## hydroxylated α-cristobalite SiO2(101) (4.9 OH/nm², single silanols), etch step (*O)SiF3 + ClF3(g) → *OClF2 + SiF4(g) (ClF3 breaking the last Si-O back bond; once the site has reacted with 2 HF), 1.63 nm² slab model
rev-vdW-DF2//r²SCAN+rVV10 results
remark: not checked against measurements
ΔE_ads prior to reaction (< 0 when bound): -0.50 eV
ΔE_rxn with reactants and products at infinite separation: -0.19 eV
rxn energy (sep. reactants → sep. products, best site found): -0.54 eV
energy of reaction from infinitely separated reactants to surface-bound products prior to desorption: -0.41 eV

## otherwise H-terminated Si(001)-(2×1), reaction GeCl4(g) → GeCl3* + Cl* (dissociative adsorption) at neighbouring atoms of two dimers in one row (bare Si and bare Si), lateral cell area of 2.36 nm²
HSE06-D3(BJ)//r²SCAN+rVV10 results
remark: not checked against measurements
adsorption energy of the reactant before it reacts (negative values mean binding): -0.53 eV
reaction energy with the separated reactants as the zero of energy, to the product: -3.54 eV